Computed values

Crystal	Symmetry	Case	Theory	Remark	Surface energy [J/m²]
AuPt(101̄0)	#194	9.7 Å film	DFT (r2SCAN)	-	1.09
AcCsS₂(112̄0)	#166	11.1 Å film	DFT-PBEsol	-	0.62
Mg8Ag6Sn	R-3	(11-20) surface, 8.0 Å film	MACE-MPA-0 (machine-learned potential)	-	0.68
Ni7Al3	C2/m	(010) surface, 7.3 Å film	WC	doubtful: it includes the strain energy of another functional's geometry	2.67
Sn₄Ni₂Co(110)	#12	7.6 Å film	DFT (r2SCAN)	-	1.22
monoclinic NbGdO₄(010)	-	11.0 Å film	DFT-PBEsol	-	1.22
Nb₃Ta₂Zr(110)	#123	7.0 Å film	PET-OMAD-S (machine-learned potential)	-	2.01
Rh₃W(001)	#59	14.2 Å film	vdW-DF-cx	doubtful: it includes the strain energy of another functional's geometry	3.01
Al₅P₃As₂(100)	#5	8.8 Å film	PET-MAD-S 1.6 (machine-learned potential)	-	1.56
NiTaGe(001)	#62	3.6 Å film	hybrid DFT (HSE06)	doubtful: it includes the strain energy of another functional's geometry	2.34
Pt₃Ti₂ZrSi₃(112̄0)	#156	4.2 Å film	TM	doubtful: it includes the strain energy of another functional's geometry	2.23
V2NiSi2	C2/m	(001) surface, 7.6 Å film	DFT-PBEsol	-	2.68